Q: What does DFT (PBEsol) give for GaAl3As3P (space group #160)?
A: The computed Eg is 1.16 eV.

Q: What does DFT (PBE) give for MoTiB2 (space group I41md)?
A: The computed Eg is 0.00 eV.